Ta-Ti-Ru compound TaTiRu2 in P4/mmm, (110) face, 6.6 Å film; r²SCAN; density of states within about 0.2 eV of the Fermi level: 0.735 states/eV per atom
hafnium titanium selenide (Hf3TiSe8) in C2/m, ultrathin sheet, 1 layer; LDA; density of states within about 0.2 eV of the Fermi level: 0.118 states/eV per atom
SnMoS2Se2 in Pm, ultrathin sheet, 2 layers; PBE; density of states within about 0.2 eV of the Fermi level: 0.338 states/eV per atom
Ti6GaAl5 in C2/m, (001) surface, 5.9 Å film; r²SCAN+SOC; density of states within about 0.2 eV of the Fermi level: 1.137 states/eV per atom
Ti2VN3 in I4/mmm; LDA; density of states within about 0.2 eV of the Fermi level: 0.555 states/eV per atom
YPtGa3 in I-4m2, (100) surface, 4.1 Å film; PBE; density of states within about 0.2 eV of the Fermi level: 0.720 states/eV per atom
Hf-Ni-Al compound Hf2Ni2Al in P4/mbm, (100) face, 10.5 Å film; PBE; density of states within about 0.2 eV of the Fermi level: 0.828 states/eV per atom
NiCuAl in Imm2; AM05; density of states within about 0.2 eV of the Fermi level: 0.479 states/eV per atom; mean Fermi velocity: 6.130 10⁵ m/s
LaMnFeGe2 in I-4m2, (100) surface, 8.2 Å film; PBE; density of states within about 0.2 eV of the Fermi level: 0.746 states/eV per atom; spin polarisation near the Fermi level: -28.16 %; largest spin moment on one atom: 2.774 μB
rutile VO2(100) surface in P4_2/mnm, 6.8 Å film; PBEsol; density of states within about 0.2 eV of the Fermi level: 0.421 states/eV per atom; spin polarisation near the Fermi level: 81.44 %; largest spin moment on one atom: 1.418 μB
zirconium tin telluride (ZrSnTe4) in P2/m, ultrathin sheet, 2 layers; LDA (VWN); density of states within about 0.2 eV of the Fermi level: 0.393 states/eV per atom
Zr-Ni compound ZrNi, slab cut parallel to the (001) plane, about 8 Å thick, with Al for the outermost Ni; PBE; density of states within about 0.2 eV of the Fermi level: 0.962 states/eV per atom